CaPtCuGa2 in I-4m2, neutral Cu vacancy, 25-atom cell by r2SCAN -> density of states N(E) averaged over approximately E_F ± 0.4 eV 0.442 states/eV per atom
CdS in P4₂/mnm, (1 1 0) face, d_slab = 12.5 Å by r2SCAN+SOC (remark: doubtful: it includes the strain energy of another functional's geometry) -> surface energy γ 1.16 J m-2
Sn₄Au₅Cu in I4 by PET-MAD-S 1.6 (machine-learned potential) -> E_form -0.04 eV per atom
Ni₅Pt₆Mn in P2/m, (0 0 1) face, d_slab = 6.5 Å by PBEsol+SOC -> vacuum work function 5.42 eV
Au₃AgSb in C2/c by vdW-DF-cx -> E_form 0.05 eV per atom
PdCs₂H₂ in I4/mmm, Sr substitutional on Cs, sublattice concentration 1/10 by HSE06 -> calculated widest gap in the density of states around E_F 1.813 eV, calculated energy of the lowest unoccupied state relative to the highest occupied state 0.000 eV
Hf₃WSc₂YN₈ in C2/m by PBEsol -> density of states N(E) averaged over approximately E_F ± 0.4 eV 0.287 states/eV per atom, ΔH_mix relative to Sc₃WHf₃N₈ (R3̄m) and Y₃WHf₃N₈ (R3̄m) 16.90 meV atom⁻¹
orthorhombic SiSe₂, Pt substitutional on Si, sublattice concentration 1/12 by r2SCAN+D3(BJ) -> substitution energy 2.38 eV